Calculated properties

Q: What does r2SCAN+rVV10 give for polar Pca2₁ ZrO$_2$ containing Ba on 3.12% of cation sites together with compensating O-site vacancies on 1.56% of O sites ((001) film, 0% biaxial strain, Zr$_{31}$BaO$_{63}$ SQS cell, single domain, axis 1 = long axis, axis 3 ∥ P (fluorite reference))?
A: The clamped-ion term e33^(0) is 0.61 C/m², the ion-relaxation contribution to e33 is -2.22 C/m² and the frozen-ion elastic constant C33 is 407 GPa.

Q: What does rev-vdW-DF2//r2SCAN+rVV10 give for the reaction O-H* + PCl3 → O-PCl2* + HCl on amorphous HfO$_2$ surface bearing 6.7 OH groups per nm² (slab cell with a surface area of 1.19 nm²) (remark: r2SCAN+rVV10 missed its lab check on barriers; one patch of a glass that a learned potential made; other bonds change too)?
A: The reaction barrier from the adsorbed state is 0.46 eV and the ΔE$_{TS}$ (vs. separated reactants) is -0.22 eV.

Task: estimate the r2SCAN+rVV10 result for the reaction S-H* + Hf(NMe2)4 → S-Hf(NMe2)3* + HNMe2 (first ligand exchange) on Ge(100)-(2×1), with one SH and one H on each dimer, and every SH on the same side of the row (1.28 nm² cell) (remark: the reference surface relaxed to a lower form).
Answer: difference in zero-point energy between the transition state and the adsorbed state -0.03 eV, zero-point correction to E$_{TS}$, with the separated reactants as the zero of energy -0.01 eV, ΔZPE_ads before reaction 0.02 eV and zero-point vibrational energy (ZPVE) correction to the reaction energy between separated reactants and separated products 0.11 eV

Q: What does r2SCAN+rVV10 give for Pb-doped tetragonal (P42/nmc) ZrO$_2$ with Pb on 9.38% of cation sites and compensating vacancies on 4.69% of O sites (zero external stress, random alloy modelled by one Zr$_{29}$Pb$_3$O$_{61}$ SQS) (remark: the tetragonal cell is distorted, and is tetragonal only on average)?
A: The effective coordination number of Pb is 6.0, the mean bond length around Pb is 2.441 angstrom, the effective coordination number of Zr is 6.6, the mean bond length around Zr is 2.150 angstrom, the effective coordination number of O is 3.4 and the mean bond length around O is 2.158 angstrom.